Calculated properties

[r²SCAN] anti-CdI2-type Ti₂O, shear strain of +3% between the [11-20] and [1-100] directions: lowest zone-centre optic mode frequency (negative when imaginary) = 163.0 1/cm